DFT results

| compound | symmetry | theory | remark | result |
|---|---|---|---|---|
| monoclinic GaSbO4 | P21/c, No. 14 | DFT-r2SCAN | - | a-axis lattice thermal conductivity at room temperature (r2SCAN, phonon BTE) 18.68 W m⁻¹ K⁻¹; component of the lattice thermal conductivity tensor along b at room temperature (DFT-r2SCAN, BTE) 16.67 W m⁻¹ K⁻¹; κL,c(300 K) from DFT (r2SCAN) + phonon BTE 21.26 W m⁻¹ K⁻¹; thermal-conductivity-weighted median phonon mean free path at room temperature from r2SCAN BTE calculations 45.5 nm; lattice contribution to the thermal conductivity at room temperature (directional average, single isotope per element, r2SCAN + BTE) 20.17 W m⁻¹ K⁻¹; 4-phonon to total scattering rate ratio for heat-carrying modes (phonon BTE, r2SCAN, 300 K) 4.6 % |
| half-Heusler FeTiTe | - | DFT-r2SCAN | - | a-axis lattice thermal conductivity at room temperature (r2SCAN, phonon BTE) 24.17 W m⁻¹ K⁻¹; component of the lattice thermal conductivity tensor along b at room temperature (DFT-r2SCAN, BTE) 24.17 W m⁻¹ K⁻¹; κL,c(300 K) from DFT (r2SCAN) + phonon BTE 24.17 W m⁻¹ K⁻¹; thermal-conductivity-weighted median phonon mean free path at room temperature from r2SCAN BTE calculations 66.2 nm; lattice contribution to the thermal conductivity at room temperature (directional average, single isotope per element, r2SCAN + BTE) 25.70 W m⁻¹ K⁻¹; 4-phonon to total scattering rate ratio for heat-carrying modes (phonon BTE, r2SCAN, 300 K) 2.6 % |
| tetragonal Zn5SeS4 | I-4m2, No. 119 | DFT-r2SCAN | - | a-axis lattice thermal conductivity at room temperature (r2SCAN, phonon BTE) 19.74 W m⁻¹ K⁻¹; component of the lattice thermal conductivity tensor along b at room temperature (DFT-r2SCAN, BTE) 19.74 W m⁻¹ K⁻¹; κL,c(300 K) from DFT (r2SCAN) + phonon BTE 14.87 W m⁻¹ K⁻¹; thermal-conductivity-weighted median phonon mean free path at room temperature from r2SCAN BTE calculations 234.3 nm; lattice contribution to the thermal conductivity at room temperature (directional average, single isotope per element, r2SCAN + BTE) 19.03 W m⁻¹ K⁻¹; 4-phonon to total scattering rate ratio for heat-carrying modes (phonon BTE, r2SCAN, 300 K) 14.7 % |
| monoclinic Ca3Ge2P4 | P21/c, No. 14 | DFT-r2SCAN | - | a-axis lattice thermal conductivity at room temperature (r2SCAN, phonon BTE) 4.40 W m⁻¹ K⁻¹; component of the lattice thermal conductivity tensor along b at room temperature (DFT-r2SCAN, BTE) 3.99 W m⁻¹ K⁻¹; κL,c(300 K) from DFT (r2SCAN) + phonon BTE 5.54 W m⁻¹ K⁻¹; thermal-conductivity-weighted median phonon mean free path at room temperature from r2SCAN BTE calculations 54.5 nm; lattice contribution to the thermal conductivity at room temperature (directional average, single isotope per element, r2SCAN + BTE) 4.66 W m⁻¹ K⁻¹; 4-phonon to total scattering rate ratio for heat-carrying modes (phonon BTE, r2SCAN, 300 K) 3.6 % |
| CaMn2Bi2 | P-3m1 | DFT-r2SCAN | without scattering by spins | a-axis lattice thermal conductivity at room temperature (r2SCAN, phonon BTE) 4.16 W m⁻¹ K⁻¹; component of the lattice thermal conductivity tensor along b at room temperature (DFT-r2SCAN, BTE) 4.16 W m⁻¹ K⁻¹; κL,c(300 K) from DFT (r2SCAN) + phonon BTE 3.85 W m⁻¹ K⁻¹; lattice contribution to the thermal conductivity at room temperature (directional average, single isotope per element, r2SCAN + BTE) 4.06 W m⁻¹ K⁻¹; largest eigenvalue of κ_lat (r2SCAN, phonon BTE, T = 300 K) 4.16 W m⁻¹ K⁻¹ |
| Ag2CdGeTe4 | I-4 | DFT-r2SCAN | - | a-axis lattice thermal conductivity at room temperature (r2SCAN, phonon BTE) 1.08 W m⁻¹ K⁻¹; component of the lattice thermal conductivity tensor along b at room temperature (DFT-r2SCAN, BTE) 1.08 W m⁻¹ K⁻¹; κL,c(300 K) from DFT (r2SCAN) + phonon BTE 1.11 W m⁻¹ K⁻¹; thermal-conductivity-weighted median phonon mean free path at room temperature from r2SCAN BTE calculations 61.5 nm; lattice contribution to the thermal conductivity at room temperature (directional average, single isotope per element, r2SCAN + BTE) 1.10 W m⁻¹ K⁻¹; 4-phonon to total scattering rate ratio for heat-carrying modes (phonon BTE, r2SCAN, 300 K) 27.0 % |
| CaAl2SnAs4 | I-42m | r2SCAN+rVV10 | - | a-axis lattice thermal conductivity at room temperature (r2SCAN, phonon BTE) 4.02 W m⁻¹ K⁻¹; component of the lattice thermal conductivity tensor along b at room temperature (DFT-r2SCAN, BTE) 4.02 W m⁻¹ K⁻¹; κL,c(300 K) from DFT (r2SCAN) + phonon BTE 2.69 W m⁻¹ K⁻¹; thermal-conductivity-weighted median phonon mean free path at room temperature from r2SCAN BTE calculations 14.5 nm; lattice contribution to the thermal conductivity at room temperature (directional average, single isotope per element, r2SCAN + BTE) 3.59 W m⁻¹ K⁻¹; 4-phonon to total scattering rate ratio for heat-carrying modes (phonon BTE, r2SCAN, 300 K) 10.8 % |
| In4SbP3 | P-43m | r2SCAN+rVV10 | - | a-axis lattice thermal conductivity at room temperature (r2SCAN, phonon BTE) 18.62 W m⁻¹ K⁻¹; component of the lattice thermal conductivity tensor along b at room temperature (DFT-r2SCAN, BTE) 18.62 W m⁻¹ K⁻¹; κL,c(300 K) from DFT (r2SCAN) + phonon BTE 18.62 W m⁻¹ K⁻¹; thermal-conductivity-weighted median phonon mean free path at room temperature from r2SCAN BTE calculations 275.1 nm; lattice contribution to the thermal conductivity at room temperature (directional average, single isotope per element, r2SCAN + BTE) 18.70 W m⁻¹ K⁻¹; 4-phonon to total scattering rate ratio for heat-carrying modes (phonon BTE, r2SCAN, 300 K) 18.1 % |
| rhombohedral CdAlSbTe | R3m, No. 160 | r2SCAN+rVV10 | - | a-axis lattice thermal conductivity at room temperature (r2SCAN, phonon BTE) 9.03 W m⁻¹ K⁻¹; component of the lattice thermal conductivity tensor along b at room temperature (DFT-r2SCAN, BTE) 9.03 W m⁻¹ K⁻¹; κL,c(300 K) from DFT (r2SCAN) + phonon BTE 6.55 W m⁻¹ K⁻¹; thermal-conductivity-weighted median phonon mean free path at room temperature from r2SCAN BTE calculations 54.0 nm; lattice contribution to the thermal conductivity at room temperature (directional average, single isotope per element, r2SCAN + BTE) 8.36 W m⁻¹ K⁻¹; 4-phonon to total scattering rate ratio for heat-carrying modes (phonon BTE, r2SCAN, 300 K) 21.4 % |
| PKU-5 (Al4B6O15) | - | DFT-r2SCAN | - | a-axis lattice thermal conductivity at room temperature (r2SCAN, phonon BTE) 10.62 W m⁻¹ K⁻¹; component of the lattice thermal conductivity tensor along b at room temperature (DFT-r2SCAN, BTE) 10.62 W m⁻¹ K⁻¹; κL,c(300 K) from DFT (r2SCAN) + phonon BTE 23.90 W m⁻¹ K⁻¹; thermal-conductivity-weighted median phonon mean free path at room temperature from r2SCAN BTE calculations 82.8 nm; lattice contribution to the thermal conductivity at room temperature (directional average, single isotope per element, r2SCAN + BTE) 15.11 W m⁻¹ K⁻¹; 4-phonon to total scattering rate ratio for heat-carrying modes (phonon BTE, r2SCAN, 300 K) 5.8 % |
| tetragonal Hg2SiTe4 | I-4, No. 82 | r2SCAN+rVV10 | - | a-axis lattice thermal conductivity at room temperature (r2SCAN, phonon BTE) 1.30 W m⁻¹ K⁻¹; component of the lattice thermal conductivity tensor along b at room temperature (DFT-r2SCAN, BTE) 1.30 W m⁻¹ K⁻¹; κL,c(300 K) from DFT (r2SCAN) + phonon BTE 0.88 W m⁻¹ K⁻¹; thermal-conductivity-weighted median phonon mean free path at room temperature from r2SCAN BTE calculations 79.6 nm; lattice contribution to the thermal conductivity at room temperature (directional average, single isotope per element, r2SCAN + BTE) 1.17 W m⁻¹ K⁻¹; 4-phonon to total scattering rate ratio for heat-carrying modes (phonon BTE, r2SCAN, 300 K) 16.3 % |
| monoclinic AgO | - | DFT-r2SCAN | - | a-axis lattice thermal conductivity at room temperature (r2SCAN, phonon BTE) 6.75 W m⁻¹ K⁻¹; component of the lattice thermal conductivity tensor along b at room temperature (DFT-r2SCAN, BTE) 5.31 W m⁻¹ K⁻¹; κL,c(300 K) from DFT (r2SCAN) + phonon BTE 8.26 W m⁻¹ K⁻¹; thermal-conductivity-weighted median phonon mean free path at room temperature from r2SCAN BTE calculations 12.0 nm; lattice contribution to the thermal conductivity at room temperature (directional average, single isotope per element, r2SCAN + BTE) 6.72 W m⁻¹ K⁻¹; 4-phonon to total scattering rate ratio for heat-carrying modes (phonon BTE, r2SCAN, 300 K) 13.6 % |
| Li2SnSe3 | Cc | DFT-r2SCAN | - | a-axis lattice thermal conductivity at room temperature (r2SCAN, phonon BTE) 2.89 W m⁻¹ K⁻¹; component of the lattice thermal conductivity tensor along b at room temperature (DFT-r2SCAN, BTE) 2.64 W m⁻¹ K⁻¹; κL,c(300 K) from DFT (r2SCAN) + phonon BTE 4.02 W m⁻¹ K⁻¹; thermal-conductivity-weighted median phonon mean free path at room temperature from r2SCAN BTE calculations 59.4 nm; lattice contribution to the thermal conductivity at room temperature (directional average, single isotope per element, r2SCAN + BTE) 3.13 W m⁻¹ K⁻¹; 4-phonon to total scattering rate ratio for heat-carrying modes (phonon BTE, r2SCAN, 300 K) 15.3 % |
| monoclinic LaTaN3 | P21/c, No. 14 | DFT-r2SCAN | - | a-axis lattice thermal conductivity at room temperature (r2SCAN, phonon BTE) 5.57 W m⁻¹ K⁻¹; component of the lattice thermal conductivity tensor along b at room temperature (DFT-r2SCAN, BTE) 4.67 W m⁻¹ K⁻¹; κL,c(300 K) from DFT (r2SCAN) + phonon BTE 6.76 W m⁻¹ K⁻¹; thermal-conductivity-weighted median phonon mean free path at room temperature from r2SCAN BTE calculations 23.8 nm; lattice contribution to the thermal conductivity at room temperature (directional average, single isotope per element, r2SCAN + BTE) 5.38 W m⁻¹ K⁻¹; 4-phonon to total scattering rate ratio for heat-carrying modes (phonon BTE, r2SCAN, 300 K) 6.9 % |
| tetragonal HgBeS2 | I-42d, No. 122 | DFT-r2SCAN | - | a-axis lattice thermal conductivity at room temperature (r2SCAN, phonon BTE) 2.15 W m⁻¹ K⁻¹; component of the lattice thermal conductivity tensor along b at room temperature (DFT-r2SCAN, BTE) 2.15 W m⁻¹ K⁻¹; κL,c(300 K) from DFT (r2SCAN) + phonon BTE 1.80 W m⁻¹ K⁻¹; thermal-conductivity-weighted median phonon mean free path at room temperature from r2SCAN BTE calculations 18.9 nm; lattice contribution to the thermal conductivity at room temperature (directional average, single isotope per element, r2SCAN + BTE) 2.05 W m⁻¹ K⁻¹; 4-phonon to total scattering rate ratio for heat-carrying modes (phonon BTE, r2SCAN, 300 K) 25.3 % |
| monoclinic Sr2P2Se6 | P21/c, No. 14 | r2SCAN+rVV10 | - | a-axis lattice thermal conductivity at room temperature (r2SCAN, phonon BTE) 1.28 W m⁻¹ K⁻¹; component of the lattice thermal conductivity tensor along b at room temperature (DFT-r2SCAN, BTE) 1.22 W m⁻¹ K⁻¹; κL,c(300 K) from DFT (r2SCAN) + phonon BTE 1.56 W m⁻¹ K⁻¹; thermal-conductivity-weighted median phonon mean free path at room temperature from r2SCAN BTE calculations 28.4 nm; lattice contribution to the thermal conductivity at room temperature (directional average, single isotope per element, r2SCAN + BTE) 1.33 W m⁻¹ K⁻¹; 4-phonon to total scattering rate ratio for heat-carrying modes (phonon BTE, r2SCAN, 300 K) 7.1 % |